Nb4TaN5 in R-3m by LDA -> formation energy from the elements -1.40 eV atom⁻¹
L10 MnGa, spins ferromagnetic by PBE -> density of states within about 0.4 eV of the Fermi energy 0.504 states/eV per atom, spin polarization near the Fermi level -30.46 %, largest single-site spin moment (m_max) 2.429 μ_B
O8 Si2 Sn1 Ti1 in Cmmm by MACE-MPA-0 (machine-learned potential) -> formation energy from the elements -2.54 eV atom⁻¹
Ni1 O4 Rb1 Si1 in Pna2₁ by r2SCAN -> net magnetization 0.00 Bohr magnetons per atom